* pseudomorphic Al0.25Ga0.75N on GaN(0001), Ga atom (bonded to 3 N at 1.88 Å and 1 H at 1.95 Å; bonded to the added H; 4.3 Å into the GaN from the interface at the Ga face (0001) of GaN) at interstitial H (charge +1; 2.4 Å into the GaN from the interface at the Ga face (0001) of GaN) in a stack: r2SCAN ΔSCF on HSE06 geometries (remark: atoms' shifts narrowly missed their lab check; one small model of the interface; the alloy is an ordered stand-in) ΔBE(Ga 2p) vs. the interior average of defect-free GaN 1.13 eV
* amorphous gallium zinc oxide with an atomic Ga:Zn ratio of 1:2, Ga atom (neighbours O at 1.74, 1.76 and 1.79 Å; nearest metal Zn at 3.02 Å; 2.45 Å from the defect) at an O vacancy (charge +2; the missing O was bonded to 1 Ga and 2 Zn; nearest metals Zn at 2.4 Å, Ga at 2.4 Å, Zn at 3.0 Å, Zn at 3.2 Å and Zn at 3.5 Å): HSE06 ΔSCF on r2SCAN geometries (remark: not checked against measurements; a learned potential made the glass; without the cell's charged background, about 0.2 eV higher per unit of positive charge) XPS chemical shift ΔEb of the Ga 2p level relative to its mean in the defect-free film 0.82 eV
* amorphous gallium zinc oxide with an atomic Ga:Zn ratio of 1:5, Ga atom (with a share of the trapped electrons; neighbours O at 1.89, 1.90 and 1.90 Å; nearest metal Zn at 2.42 Å; 1.62 Å from the defect) at an O vacancy (charge 0; the missing O was bonded to 1 Ga and 3 Zn; nearest metals Zn at 1.6 Å, Ga at 1.6 Å, Zn at 2.4 Å, Zn at 2.4 Å and Ga at 3.2 Å): LAK ΔSCF on r2SCAN geometries (remark: not checked against measurements; a learned potential made the glass) XPS chemical shift ΔEb of the Ga 2p level relative to its mean in the defect-free film -0.33 eV
* Si3N4 on polar GaN surfaces, Ga atom (bonded to 4 N at 1.84 to 1.96 Å; 1.8 Å from the defect's centre; 1.5 Å into the GaN from the interface at the N face (000-1) of GaN) at an N dangling bond (backed by three Ga) (charge -1; 0.9 Å into the GaN from the interface at the N face (000-1) of GaN) in a stack: HSE06 ΔSCF (remark: atoms' shifts narrowly missed their lab check; one small model of the interface) ΔBE(Ga 2p) vs. the interior average of defect-free GaN -0.59 eV
* amorphous gallium zinc oxide with an atomic Ga:Zn ratio of 5:1, Ga atom (neighbours O at 1.82, 1.84, 1.86 and 1.87 Å; nearest metal Zn at 2.76 Å; 3.96 Å from the defect) at an O vacancy (charge +2; the missing O was bonded to 2 Ga and 1 Zn; nearest metals Zn at 2.2 Å, Ga at 2.4 Å, Ga at 2.9 Å, Zn at 3.3 Å and Ga at 3.3 Å): HSE06 ΔSCF on r2SCAN geometries (remark: not checked against measurements; a learned potential made the glass; includes a lasting rearrangement of the glass; without the cell's charged background, about 0.2 eV higher per unit of positive charge) XPS chemical shift ΔEb of the Ga 2p level relative to its mean in the defect-free film 0.25 eV
* amorphous gallium zinc oxide with an atomic Ga:Zn ratio of 2:1, Ga atom (neighbours O at 1.82, 1.84 and 1.88 Å; H at 1.58 Å; nearest metal Zn at 2.90 Å; 1.58 Å from the defect) at an O vacancy with one H 4.1 Å away (charge -1; as H on metal; the missing O was bonded to 2 Ga and 1 Zn; the metals nearest to the vacant site are Zn at 1.3 Å, Ga at 1.4 Å, Ga at 2.5 Å, Ga at 3.3 Å and Ga at 3.7 Å): HSE06 ΔSCF on r2SCAN geometries (remark: not checked against measurements; a learned potential made the glass; metals trap two of the electrons; includes a lasting rearrangement of the glass; without the cell's charged background, about 0.2 eV higher per unit of positive charge) XPS chemical shift ΔEb of the Ga 2p level relative to its mean in the defect-free film -0.13 eV
* amorphous indium gallium oxide with an atomic In:Ga ratio of 1:1, Ga atom (with a share of the trapped electrons; neighbours O at 1.86, 1.89 and 1.95 Å; nearest metal In at 2.95 Å; 1.62 Å from the defect) at an O vacancy (charge 0; the missing O was bonded to 2 In and 1 Ga; nearest metals Ga at 1.6 Å, In at 2.0 Å, In at 2.3 Å, In at 3.6 Å and In at 3.7 Å): HSE06 ΔSCF on r2SCAN geometries (remark: not checked against measurements; a learned potential made the glass) XPS chemical shift ΔEb of the Ga 2p level relative to its mean in the defect-free film -0.43 eV
* As-terminated In0.5Ga0.5As(001)/Al2O3 heterostructure, Ga atom (bonded to 3 As at 2.41 to 2.45 Å; 3.5 Å from the defect's centre; 2.9 Å into the In0.5Ga0.5As from the interface) at an As dangling bond (backed by one As, one Ga and one In) with O in place of the As (charge 0; 1.5 Å into the In0.5Ga0.5As from the interface) in a stack: PBEsol ΔSCF on HSE06 geometries (remark: atoms' shifts narrowly missed their lab check; one small model of the interface; the alloy is an ordered stand-in) ΔBE(Ga 2p) vs. the interior average of defect-free In0.5Ga0.5As 0.24 eV, Ga 2p initial-state shift with respect to the average binding energy in the interior of the In0.5Ga0.5As without the defect 0.25 eV, screening contribution to the Ga 2p core-level shift, referenced to the average inside the In0.5Ga0.5As without the defect -0.01 eV